Formula  Symmetry  Functional  Remark  Result
Sc2Au8Ga  Immm  r²SCAN  -  400–700 nm absorption cross section per volume of a sphere in water in the small-particle limit 19 μm²/μm³; 700–1350 nm absorption cross section per volume of a sphere in water in the small-particle limit 4.1 μm²/μm³
Sc6In5Ga  Cmmm  r²SCAN  -  average Bader volume per Sc atom 13.6 Å3; average Bader volume per In atom 30.3 Å3; average Bader volume per Ga atom 27.2 Å3
Bi3SbS6  Cmc21  r²SCAN+rVV10  -  formation energy per atom -0.3 eV/atom
CaMn2(P2O7)2  P1  r²SCAN+U  -  minimum phosphorus–oxygen bond distance d_min 1.49 angstrom; minimum manganese–oxygen bond distance d_min 1.86 angstrom; minimum calcium–oxygen bond distance d_min 2.38 angstrom
Nb2PtS5  C2/m  r²SCAN  -  interband imaginary permittivity ε″ at 3 eV 9.8; interband imaginary permittivity ε″ at 5 eV 10
Mg5MoRh6  Immm  r²SCAN  metallic, and in good metals electrons carry most of the heat  B/G 1.96; longitudinal wave speed cL 5.55 km/s; shear wave velocity 3.06 km/s; average sound speed v_avg 3.41 km/s; Debye temperature 414 K; amorphous limit of the lattice thermal conductivity 1.1 W/m·K
demicheleite-(I) (bismuth sulfide iodide)  -  r²SCAN+rVV10  -  density-of-states mass of conduction electrons 1.2 m_0; conduction-band effective DOS at room temperature 3.2e+19 cm^-3; energy of the next conduction band above the lowest one 0.00 eV; effective hole mass 1.2 m_0; mdh* 4.2 m_0; effective DOS Nv (T = 300 K) 2.1e+20 cm^-3
Sn5Sb4Te  Immm  r²SCAN+rVV10  metallic, and in good metals electrons carry most of the heat  B/G 2.05; longitudinal wave speed cL 3.72 km/s; shear wave velocity 2.02 km/s; average sound speed v_avg 2.26 km/s; Debye temperature 219 K; amorphous limit of the lattice thermal conductivity 0.46 W/m·K
BaCa2LaAu4  R-3m  r²SCAN  -  5p orbital population per Ba atom (occupied states) 6.0; occupied Ba 5p band centre relative to EF -13.92 eV; 5d orbital population per La atom (occupied states) 2.7; occupied La 5d band centre relative to EF -2.39 eV; 4f orbital population per La atom (occupied states) 0.2; occupied La 4f band centre relative to EF -2.75 eV
TiV2Ni  P4mm  r²SCAN  -  Re(ε) at 633 nm -4.6; imaginary part of the dielectric constant at a wavelength of 633 nm 25
RhPt2Ga2  P-3m1  r²SCAN  -  formation energy per atom -0.6 eV/atom
BaCePd2As2  P-3m1  HSE06  -  maximum absolute local magnetic moment on Ce (atomic-sphere integration) 0.99 Bohr magnetons
Rb2VO2F3  Pnma  r²SCAN  -  atomic volume 16 A^3/atom
Li2PaPuCl8  P-1  r²SCAN+rVV10  -  DOS at the Fermi level (SOC included) 0.40 per eV per atom
CaSn5Se6  C2/m  HSE06  -  calculated minimum direct band gap 0.39 eV; calculated band gap including spin-orbit coupling 0.33 eV; calculated minimum vertical band gap in the presence of SOC 0.33 eV
RbCaNpCl6  P-31c  r²SCAN+rVV10  -  density-of-states mass of conduction electrons 17 m_0; conduction-band effective DOS at room temperature 1.8e+21 cm^-3; energy offset of the next same-spin conduction band 0.00 eV; energy distance to the bottom of the conduction band of opposite spin 0.77 eV; mdh* 15 m_0; effective DOS Nv (T = 300 K) 1.5e+21 cm^-3